Simulation summary

Formula & System & Method & Remark & ¹⁷O quadrupolar coupling constant C_Q [MHz] \\
\hline
amorphous In-Zn oxide (In:Zn = 1:1) & O atom (bonded to 1 In and 3 Zn; 3.73 Å from the defect) at interstitial H (charge -1; as a hydroxyl; nearest metals In at 2.6 Å, Zn at 2.6 Å, In at 2.6 Å, In at 2.9 Å and Zn at 2.9 Å) & LAK on r2SCAN geometries & such values missed their lab check; a learned potential made the glass; metals trap two of the electrons, and in HSE06 such forms are almost never as stable as charge +1; includes a lasting rearrangement of the glass & 3.35 \\